We ran r2SCAN meta-GGA on wurtzite GaN with Lu on 41.7% of the cation sites (stress-free, one quasi-random Ga28Lu20N48 cell) (remark: the same calculation in r2SCAN+rVV10 missed its lab check) and found that its electronic dielectric constant in the basal plane is 5.85 and its ion-clamped dielectric constant parallel to c is 5.99. We ran r2SCAN meta-GGA on Ca-Ge co-doped wurtzite AlN with 12.5% Ca and 12.5% Ge on the cation sites (stress-free, one quasi-random Al36Ca6Ge6N48 cell) (remark: the same calculation in r2SCAN+rVV10 missed its lab check) and found that its electronic dielectric constant in the basal plane is 4.56 and its ion-clamped dielectric constant parallel to c is 4.69. When Sb-doped wurtzite GaN with Sb on 33.3% of cation sites (stress-free, one quasi-random Ga32Sb16N48 cell) is calculated with DFT-LDA (remark: the same calculation in r2SCAN+rVV10 missed its lab check), the electronic dielectric constant in the basal plane is 9.40 and the ion-clamped dielectric constant parallel to c is 10.88. When hexagonal wurtzite AlN with a cation-site Zn fraction of 2.08% and an anion-site O fraction of 2.08% (stress-free, one quasi-random Al47ZnN47O cell) is calculated with DFT (PBEsol) (remark: the same calculation in r2SCAN+rVV10 missed its lab check), the electronic dielectric constant in the basal plane is 4.54 and the ion-clamped dielectric constant parallel to c is 4.77. When La-doped wurtzite Al0.67Sc0.33N with La on 8.33% of cation sites ((0001) film at -3% biaxial strain, one quasi-random Al28Sc16La4N48 cell) is calculated with r2SCAN meta-GGA (remark: the same calculation in r2SCAN+rVV10 missed its lab check), the electronic dielectric constant in the basal plane is 5.45 and the ion-clamped dielectric constant parallel to c is 5.55. When Sc-doped wurtzite GaN with Sc on 50% of cation sites ((0001) film at -1% biaxial strain, one quasi-random Ga24Sc24N48 cell) is calculated with r2SCAN meta-GGA (remark: the same calculation in r2SCAN+rVV10 missed its lab check), the electronic dielectric constant in the basal plane is 5.82 and the ion-clamped dielectric constant parallel to c is 6.05. When Gd-doped wurtzite Al0.75Sc0.25N with Gd on 16.7% of cation sites (stress-free, one quasi-random Al28Sc12Gd8N48 cell) is calculated with r²SCAN+rVV10 (remark: this method missed its lab check), the electronic dielectric constant in the basal plane is 5.37 and the ion-clamped dielectric constant parallel to c is 5.53. When Zn-Zr co-doped wurtzite GaN with 16.7% Zn and 16.7% Zr on the cation sites ((0001) film at 0% biaxial strain, one quasi-random Ga32Zn8Zr8N48 cell) is calculated with DFT (PBEsol) (remark: the same calculation in r2SCAN+rVV10 missed its lab check), the electronic dielectric constant in the basal plane is 6.71 and the ion-clamped dielectric constant parallel to c is 6.91. We ran r2SCAN meta-GGA on wurtzite AlN with Lu on 16.7% of the cation sites ((0001) film at +3% biaxial strain, one quasi-random Al40Lu8N48 cell) (remark: the same calculation in r2SCAN+rVV10 missed its lab check) and found that its electronic dielectric constant in the basal plane is 4.67 and its ion-clamped dielectric constant parallel to c is 4.84. When Zn-Ta co-doped wurtzite AlN with 33.3% Zn and 16.7% Ta on the cation sites (stress-free, one quasi-random Al24Zn16Ta8N48 cell) is calculated with r2SCAN meta-GGA (remark: the same calculation in r2SCAN+rVV10 missed its lab check), the electronic dielectric constant in the basal plane is 5.54 and the ion-clamped dielectric constant parallel to c is 5.98. When cation-deficient wurtzite Zn0.67Mg0.33O with 4.17% of cation sites vacant to compensate Y on 8.33% of cation sites (stress-free, one quasi-random Zn26Mg16Y4O48 cell) is calculated with HSE06 hybrid DFT (remark: the same calculation in r2SCAN+rVV10 missed its lab check), the electronic dielectric constant in the basal plane is 3.32 and the ion-clamped dielectric constant parallel to c is 3.39. We ran DFT (PBEsol) on wurtzite GaN with La on 8.33% of the cation sites ((0001) film at +1% biaxial strain, one quasi-random Ga44La4N48 cell) (remark: the same calculation in r2SCAN+rVV10 missed its lab check) and found that its electronic dielectric constant in the basal plane is 6.45 and its ion-clamped dielectric constant parallel to c is 6.53. When wurtzite ZnO with Na on 8.33% of the cation sites and Al on 8.33% of the cation sites (stress-free, one quasi-random Zn40Na4Al4O48 cell) is calculated with r²SCAN+rVV10 (remark: this method missed its lab check), the electronic dielectric constant in the basal plane is 4.04 and the ion-clamped dielectric constant parallel to c is 4.09. When Lu-doped wurtzite AlN with Lu on 33.3% of cation sites ((0001) film at +2% biaxial strain, one quasi-random Al32Lu16N48 cell) is calculated with r2SCAN meta-GGA (remark: the same calculation in r2SCAN+rVV10 missed its lab check), the electronic dielectric constant in the basal plane is 5.01 and the ion-clamped dielectric constant parallel to c is 5.21. We ran DFT (PBEsol) on Mg-Ti co-doped wurtzite GaN with 8.33% Mg and 8.33% Ti on the cation sites ((0001) film at 0% biaxial strain, one quasi-random Ga40Mg4Ti4N48 cell) (remark: the same calculation in r2SCAN+rVV10 missed its lab check) and found that its electronic dielectric constant in the basal plane is 6.11 and its ion-clamped dielectric constant parallel to c is 6.40. When Lu-doped wurtzite GaN with Lu on 8.33% of cation sites ((0001) film at +3% biaxial strain, one quasi-random Ga44Lu4N48 cell) is calculated with DFT-LDA (remark: the same calculation in r2SCAN+rVV10 missed its lab check), the electronic dielectric constant in the basal plane is 6.10 and the ion-clamped dielectric constant parallel to c is 6.10. We ran HSE06 hybrid DFT on wurtzite AlN with an In cation site fraction of 16.7% and every dopant column along c fully occupied (stress-free, Al40In8N48 cell) (remark: the same calculation in r2SCAN+rVV10 missed its lab check) and found that its electronic dielectric constant in the basal plane is 4.47 and its ion-clamped dielectric constant parallel to c is 4.65. We ran DFT (PBEsol) on Sc-doped wurtzite GaN with Sc on 25% of cation sites ((0001) film at -1% biaxial strain, one quasi-random Ga36Sc12N48 cell) (remark: the same calculation in r2SCAN+rVV10 missed its lab check) and found that its electronic dielectric constant in the basal plane is 6.10 and its ion-clamped dielectric constant parallel to c is 6.33. We ran r2SCAN meta-GGA on wurtzite AlN (stress-free) (remark: the same calculation in r2SCAN+rVV10 missed its lab check) and found that its electronic dielectric constant in the basal plane is 4.17 and its ion-clamped dielectric constant parallel to c is 4.37. When wurtzite AlN with Y on 33.3% of the cation sites ((0001) film at -3% biaxial strain, one quasi-random Al32Y16N48 cell) is calculated with DFT-LDA (remark: the same calculation in r2SCAN+rVV10 missed its lab check), the electronic dielectric constant in the basal plane is 5.68 and the ion-clamped dielectric constant parallel to c is 5.74. When Mg-W co-doped wurtzite GaN with 6.25% Mg and 2.08% W on the cation sites (stress-free, one quasi-random Ga44Mg3WN48 cell) is calculated with HSE06 hybrid DFT (remark: the same calculation in r2SCAN+rVV10 missed its lab check), the electronic dielectric constant in the basal plane is 5.14 and the ion-clamped dielectric constant parallel to c is 5.31. When wurtzite ZnO with Mg on 16.7% of the cation sites ((0001) film at +1% biaxial strain, one quasi-random Zn40Mg8O48 cell) is calculated with DFT (PBEsol) (remark: the same calculation in r2SCAN+rVV10 missed its lab check), the electronic dielectric constant in the basal plane is 4.58 and the ion-clamped dielectric constant parallel to c is 4.64. We ran r²SCAN+rVV10 on Ca-Hf co-doped wurtzite AlN with 8.33% Ca and 8.33% Hf on the cation sites ((0001) film at +2% biaxial strain, one quasi-random Al40Ca4Hf4N48 cell) (remark: this method missed its lab check) and found that its electronic dielectric constant in the basal plane is 4.64 and its ion-clamped dielectric constant parallel to c is 4.86. We ran r²SCAN+rVV10 on wurtzite Al0.67Sc0.33N with Mg on 6.25% of the cation sites and compensating vacancies on 2.08% of the N sites (stress-free, one quasi-random Al29Sc16Mg3N47 cell) (remark: this method missed its lab check) and found that its electronic dielectric constant in the basal plane is 5.06 and its ion-clamped dielectric constant parallel to c is 5.35.